BLYP run on Cs2HgSiSe4 (I-42m) finished: lowest optical phonon at the zone centre (negative if imaginary) = 23.45 cm⁻¹
HSE run on Sr2Mn2OTe2F2 (I4/mmm) finished: lowest optical phonon at the zone centre (negative if imaginary) = 71.69 cm⁻¹
DFT-LDA run on monoclinic Ti2HgCl4 (C2/m, #12), at 1.5 gigapascals finished: lowest optical phonon at the zone centre (negative if imaginary) = 23.62 cm⁻¹
MACE-MPA-0 (machine-learned potential) run on orthorhombic In5Sn (Cmmm, #65) (remark: doubtful: it relaxed to a cell whose proportions differ from the given one's by over 8%) finished: lowest optical phonon at the zone centre (negative if imaginary) = 30.09 cm⁻¹
HSE run on trigonal Al2In3Ga3N8 (P3m1, #156) finished: lowest optical phonon at the zone centre (negative if imaginary) = 49.20 cm⁻¹
GGA-PBEsol run on orthorhombic Sc2GaP (Cmcm, #63), under biaxial strain of -0.5% in the (001) plane finished: lowest optical phonon at the zone centre (negative if imaginary) = 78.67 cm⁻¹
r²SCAN run on monoclinic SnSi4Ge2C (Pm, #6) finished: lowest optical phonon at the zone centre (negative if imaginary) = 59.97 cm⁻¹
GGA-PBEsol run on orthorhombic Cd2PbZnSTe3 (Amm2, #38), with the lattice vectors of Cd2HgZnSTe3 finished: lowest optical phonon at the zone centre (negative if imaginary) = -30.37 cm⁻¹